First-principles data

exchange reaction RhCl(CO)₂(g) + Si₂H₆(g) → RhH(CO)₂(g) + SiH₃SiH₂Cl(g); ωB97X-D3(BJ); length of the newly formed Rh–H bond in the first product: 1.52 Å; Mayer bond order (MBO) of the newly formed Rh–H bond in the first product: 0.92; partial atomic charge (Hirshfeld) on Rh in product 1: 0.08 e; distance between the newly bonded Si and Cl atoms in the second product: 2.06 Å; Mayer bond index for the Si-Cl bond formed in the second product: 1.11; Hirshfeld atomic charge of silicon at the reaction centre in the second product: 0.25 e
gaseous RhH(PF3)2⁺, doublet, cation of: hydridobis(trifluorophosphine)rhodium; ωB97X-D3(BJ); Rh-H internuclear distance: 1.511 Å; rhodium–phosphorus distance (centre to ligand): 2.303 Å; H-Rh-P bond angle: 83 degrees; θ(P–Rh–P): 165 degrees
the gas-phase ligand exchange RhCl(PF3)2 + AlH(CH3)2 → RhH(PF3)2 + Al(CH3)2Cl; ωB97X-D3(BJ); length of the newly formed Rh–H bond in the first product: 1.63 Å; Mayer bond order (MBO) of the newly formed Rh–H bond in the first product: 0.71; partial atomic charge (Hirshfeld) on Rh in product 1: 0.07 e; distance between the newly bonded Al and Cl atoms in the second product: 2.11 Å; Mayer bond index for the Al-Cl bond formed in the second product: 1.14; Hirshfeld charge of the aluminum atom in the second product: 0.58 e
gaseous RhHF2, name: difluorohydridorhodium; ωB97X-D3(BJ); Rh-H internuclear distance: 1.519 Å; shortest center-to-ligand Rh-F distance: 1.841 Å; longest Rh–F distance from the central atom to a ligand: 1.851 Å; θ(F–Rh–F): 172 degrees; minimum bond angle θ(F–Rh–H): 87 degrees; maximum bond angle θ(F-Rh-H): 102 degrees
gaseous RhH(PF3)⁻, doublet, anion of: hydrido(trifluorophosphine)rhodium; ωB97X-D3(BJ); Rh-H internuclear distance: 1.745 Å; Rh-P internuclear distance: 2.084 Å; H-Rh-P bond angle: 180 degrees
exchange reaction RhCl₃(g) + Si₂H₆(g) → RhHCl₂(g) + SiH₃SiH₂Cl(g); ωB97X-D3(BJ); length of the newly formed Rh–H bond in the first product: 1.51 Å; Mayer bond order (MBO) of the newly formed Rh–H bond in the first product: 0.94; partial atomic charge (Hirshfeld) on Rh in product 1: 0.44 e; distance between the newly bonded Si and Cl atoms in the second product: 2.06 Å; Mayer bond index for the Si-Cl bond formed in the second product: 1.11; Hirshfeld atomic charge of silicon at the reaction centre in the second product: 0.25 e
gaseous RhH(PF3)3⁺, doublet, cation of: hydridotris(trifluorophosphine)rhodium; ωB97X-D3(BJ); Rh-H internuclear distance: 1.584 Å; shortest center-to-ligand Rh-P distance: 2.279 Å; longest Rh–P distance from the central atom to a ligand: 2.345 Å; minimum bond angle θ(H–Rh–P): 80 degrees; maximum bond angle θ(H-Rh-P): 179 degrees; smallest ∠(P–Rh–P): 99 degrees
gas-phase ligand exchange Rh(acac)3 + AlH3 → RhH(acac)2 + AlH2(acac), acac: acetylacetonate; ωB97X-D3(BJ); length of the newly formed Rh–H bond in the first product: 1.49 Å; Mayer bond order (MBO) of the newly formed Rh–H bond in the first product: 0.98; partial atomic charge (Hirshfeld) on Rh in product 1: 0.45 e; distance between the newly bonded Al and O atoms in the second product: 1.84 Å; Mayer bond index for the Al-O bond formed in the second product: 1.38; Hirshfeld charge of the aluminum atom in the second product: 0.41 e
gaseous RhHBr2; PBE0-D3(BJ) (remark: a ground state's spin is unsure); r(Rh-H) between the central atom and the ligand: 1.495 Å; r(Rh-Br) between the central atom and the ligand: 2.291 Å; IAO charge on the central Rh: 0.46 e; QTAIM atomic charge q(Rh) at the central atom: 0.49 e
RhH(CO)₄ + SiH₄ → Rh(SiH₃)(CO)₄ + H₂ (silylation, gas phase); ωB97X-D3(BJ); internuclear separation of the reacting Rh–H bond in the first reactant: 1.58 Å; MBO(Rh–H) for the reacting bond in the first reactant: 0.78; Rh Hirshfeld charge (first reactant): 0.16 e; H–Si bond length (reacting bond, second reactant): 1.48 Å; MBO(H–Si) for the reacting bond in the second reactant: 0.96
gaseous RhHI2; PBE0-D3(BJ) (remark: a ground state's spin is unsure); r(Rh-H) between the central atom and the ligand: 1.497 Å; r(Rh-I) between the central atom and the ligand: 2.458 Å; IAO charge on the central Rh: 0.27 e; QTAIM atomic charge q(Rh) at the central atom: 0.22 e
an intermediate of the gas-phase oxidative addition Rh(acac) + SiH2Cl2 → Rh(SiH2Cl)(acac)Cl, triplet, with both the old and the new bonds, off the path; acac: acetylacetonate; ωB97X-D3(BJ); length of the extra rhodium-hydrogen bond connecting the two reaction partners: 1.69 Å; Mayer bond order of the additional Rh–H bond between the two reactants: 0.48; net Hirshfeld charge on the first reactant moiety: 0.04 e; fragment spin population of reactant 1: 1.87
gaseous RhH(CO)3⁺, doublet, cation of: tricarbonylhydridorhodium; ωB97X-D3(BJ); Rh-H internuclear distance: 1.555 Å; shortest center-to-ligand Rh-C distance: 1.993 Å; longest Rh–C distance from the central atom to a ligand: 2.124 Å; smallest ∠(C–Rh–C): 98 degrees; ∠(C–Rh–C)_max: 164 degrees; minimum bond angle θ(C–Rh–H): 82 degrees
the gas-phase insertion RhH(CO)4 + SiH2 → Rh(SiH3)(CO)4; ωB97X-D3(BJ); d(Rh–H) of the broken bond in the product: 3.25 Å; residual Rh···H Mayer bond order in the product after cleavage of that bond: 0.00; Rh-Si distance in the product (new bond): 2.40 Å; Mayer bond order of the new Rh-Si bond in the product: 0.79; Si-H distance in the product (new bond): 1.49 Å; Mayer bond order of the new Si-H bond in the product: 0.94
exchange reaction RhCl(CO)₂(g) + AlH₃(g) → RhH(CO)₂(g) + AlH₂Cl(g); ωB97X-D3(BJ); length of the newly formed Rh–H bond in the first product: 1.52 Å; Mayer bond order (MBO) of the newly formed Rh–H bond in the first product: 0.92; partial atomic charge (Hirshfeld) on Rh in product 1: 0.08 e; distance between the newly bonded Al and Cl atoms in the second product: 2.10 Å; Mayer bond index for the Al-Cl bond formed in the second product: 1.18; Hirshfeld charge of the aluminum atom in the second product: 0.52 e
gaseous RhH(PF3)4⁺, doublet, cation of: hydridotetrakis(trifluorophosphine)rhodium; ωB97X-D3(BJ); Rh-H internuclear distance: 1.585 Å; shortest center-to-ligand Rh-P distance: 2.255 Å; longest Rh–P distance from the central atom to a ligand: 2.303 Å; minimum bond angle θ(H–Rh–P): 80 degrees; maximum bond angle θ(H-Rh-P): 175 degrees; smallest ∠(P–Rh–P): 96 degrees
the gas-phase protolysis RhH(CO)4 + HI → RhI(CO)4 + H2; ωB97X-D3(BJ); internuclear separation of the reacting Rh–H bond in the first reactant: 1.58 Å; MBO(Rh–H) for the reacting bond in the first reactant: 0.78; Rh Hirshfeld charge (first reactant): 0.16 e; H–I bond length (reacting bond, second reactant): 1.61 Å; MBO(H–I) for the reacting bond in the second reactant: 0.99
the gas-phase ligand exchange Rh(CH2CHCHCH2)Cp + AlH3 → RhH(CH2CHCHCH2) + AlH2Cp; ωB97X-D3(BJ); length of the newly formed Rh–H bond in the first product: 1.59 Å; Mayer bond order (MBO) of the newly formed Rh–H bond in the first product: 0.90; partial atomic charge (Hirshfeld) on Rh in product 1: 0.24 e; distance between the newly bonded Al and C atoms in the second product: 2.23 Å; Mayer bond index for the Al-C bond formed in the second product: 1.88; Hirshfeld charge of the aluminum atom in the second product: 0.40 e
gaseous RhHCl2, name: dichlorohydridorhodium; ωB97X-D3(BJ) (remark: a ground state's spin is unsure); Rh-H internuclear distance: 1.510 Å; rhodium–chlorine distance (centre to ligand): 2.195 Å; θ(Cl–Rh–Cl): 177 degrees; minimum bond angle θ(Cl–Rh–H): 87 degrees; maximum bond angle θ(Cl-Rh-H): 97 degrees
gaseous RhH, name: rhodium monohydride; ωB97X-D3(BJ); Rh-H internuclear distance: 1.564 Å
exchange reaction RhCl(CO)₂(g) + SiH₂Cl₂(g) → RhH(CO)₂(g) + SiHCl₃(g); ωB97X-D3(BJ); length of the newly formed Rh–H bond in the first product: 1.52 Å; Mayer bond order (MBO) of the newly formed Rh–H bond in the first product: 0.92; partial atomic charge (Hirshfeld) on Rh in product 1: 0.08 e; distance between the newly bonded Si and Cl atoms in the second product: 2.03 Å; Mayer bond index for the Si-Cl bond formed in the second product: 1.22; Hirshfeld charge of the silicon atom in the second product: 0.35 e